First-principles data

| crystal | symmetry | case | theory | electron affinity [eV] |
|---|---|---|---|---|
| orthorhombic SiGe | Fmmm | (010)-oriented surface, 14.3-Å-thick slab passivated with hydrogen | r2SCAN meta-GGA | 3.8 |
| hexagonal SrHSBr | P6<sub>3</sub>mc | (11-20)-oriented surface, 11.7 Å thick | HSE06 hybrid DFT | 1.8 |
| Cu2ZnSiS3Se | Cm | (010) surface, 11.1 Å film | r2SCAN+D3(BJ) | 3.9 |
| tetragonal NaMg<sub>2</sub>AlSe<sub>4</sub> | I-42m | (100)-oriented surface, 9.4 Å thick | HSE06 hybrid DFT | 3.7 |
| orthorhombic BaSrMgAs<sub>2</sub> | Cmc2<sub>1</sub> | (110)-oriented surface, 13.1 Å thick | DFT (PBEsol) | 2.0 |
| Y2NiF8 | C2/m | (110) surface, 11.0 Å film | r2SCAN meta-GGA | 2.3 |
| monoclinic Sc<sub>2</sub>Se<sub>3</sub> | P2<sub>1</sub>/m | (010)-oriented surface, 9.5 Å thick | HSE06 hybrid DFT | 4.0 |
| hexagonal CmCl<sub>3</sub> | P6<sub>3</sub>/m | (0001)-oriented surface, 6.2 Å thick | HISS | 2.8 |
| tetragonal Pb<sub>4</sub>SnSe<sub>2</sub>Te<sub>3</sub> | I4mm | (100)-oriented surface, 4.4 Å thick | WC | 3.4 |
| tetragonal RbAuC<sub>2</sub> | P4/mmm | (110)-oriented surface, 9.5 Å thick | DFT (PBEsol) | 2.8 |
| monoclinic Cd<sub>4</sub>S<sub>3</sub>Se | C2/m | (010)-oriented surface, 3.9 Å thick | HSE06 hybrid DFT | 4.0 |
| monoclinic La<sub>2</sub>NSeF | C2/m | (010)-oriented surface, 8.1 Å thick | vdW-DF3-opt1 | 2.4 |
| orthorhombic InGa<sub>4</sub>AsSb<sub>4</sub> | Imm2 | (100)-oriented surface, 8.7 Å thick | BEEF-vdW | 4.2 |
| orthorhombic Bi<sub>2</sub>SSe<sub>2</sub> | Pnma | (001)-oriented surface, 11.5 Å thick | r2SCAN+rVV10 | 4.2 |
| Ga4N3As | Cm | (010) surface, 8.4 Å film | HSEsol | 4.0 |
| monoclinic SnGe<sub>2</sub>SeTe<sub>2</sub> | Cm | (010)-oriented surface, 4.2 Å thick | optB86b-vdW | 4.1 |
| orthorhombic Ba<sub>2</sub>MgBi<sub>2</sub> | Cmc2<sub>1</sub> | (110)-oriented surface, 14.4 Å thick | HSEsol | 2.1 |
| Zr2SSe3 | Pmn21 | sheet, 1 layer | DFT-LDA | 5.4 |
| monoclinic TiGa<sub>2</sub>F<sub>8</sub> | C2/m | (010)-oriented surface, 3.4 Å thick | DFT-LDA | 6.1 |
| monoclinic InSiS<sub>3</sub> | C2/m | two-dimensional (2D) nanosheet, 1L | r2SCAN+D3(BJ) | 4.3 |
| MgCu2SiSSe3 | Cm | (010) surface, 4.0 Å film | SCAN+rVV10 | 3.1 |
| orthorhombic KIO<sub>2</sub>F<sub>2</sub> | Pca2<sub>1</sub> | (100)-oriented surface, 12.4 Å thick | vdW-DF | 1.7 |
| AlGaSrSe₄ (100) | P4/nbm, no. 125 | d_slab = 7.7 Å | HSE06 hybrid DFT | 3.3 |
| tetragonal GeO<sub>2</sub> | - | (100)-oriented surface, 8.9 Å thick | DFT-LDA | 6.5 |